Calculated properties

| Crystal | Symmetry | Functional | Net moment [μB per atom] |
|---|---|---|---|
| ScIn(AsO4)2 | P21/c, no. 14 | DFT (r2SCAN) | 0.00 |
| Ru2VGa | Fm-3m | r2SCAN+rVV10 | 0.00 |
| RbCu4Sn2 | R-3m, no. 166 | DFT (r2SCAN) | 0.00 |
| ullmannite nickel antimony sulfide | - | r2SCAN+rVV10 | 0.00 |
| Li4SiTe2S2 | Pnma, no. 62 | DFT (r2SCAN) | 0.00 |
| LaNi4Cd | Cmmm, no. 65 | DFT (r2SCAN) | 0.00 |
| K2MoO4 (dipotassium molybdate) | Pnma, no. 62 | DFT (r2SCAN) | 0.00 |
| SrPb2O2Cl2 | C2/m | HSE06+D3 | 0.00 |
| Te3I | C2/m | rev-vdW-DF2 | 0.00 |
| VAl2B4 | R-3m, no. 166 | DFT (r2SCAN) | 0.00 |
| Na8(O2)(PO4)2 | P-1, no. 2 | DFT (r2SCAN) | 0.00 |
| KVO2(OH)2 (potassium dihydrogen vanadate) | Fdd2, no. 43 | DFT (r2SCAN) | 0.00 |
| NiInAsO6 | P42nm, no. 102 | r2SCAN+rVV10 | 0.00 |
| Pt11Zn5 | P2/m, no. 10 | DFT (r2SCAN) | 0.00 |
| Bi2CuFeO6 | R3, no. 146 | DFT (r2SCAN) | 0.30 |
| GdTeI | Pmmn, no. 59 | r2SCAN+rVV10 | 0.00 |
| CaSi2B2O8 | Pnma | DFT (r2SCAN) | 0.00 |
| RhIn3 | P42/mnm, no. 136 | DFT (r2SCAN) | 0.00 |
| KCl3 (potassium trichloride) | P-3c1, no. 165 | r2SCAN+rVV10 | 0.00 |
| Th4H3(NH2)N4 | P1, no. 1 | r2SCAN+rVV10 | 0.00 |
| Zr8P9Se7 | P4mm | r2SCAN+rVV10 | 0.00 |
| Li3OCl (lithium oxychloride) | Pm-3m, no. 221 | r2SCAN+rVV10 | 0.00 |
| PbNiTeO6 | P312, no. 149 | r2SCAN+U | 0.00 |
| LiIrB | Fddd, no. 70 | DFT (PBE) | 0.00 |